DFT results

compound, symmetry, observed, theory, remark, ΔHf [eV/atom]
silver indium telluride, P3m1, AgInTe2 (I-42d): formation enthalpy -123 kJ/mol, LDA, doubtful: it includes the strain energy of another functional's geometry, -0.12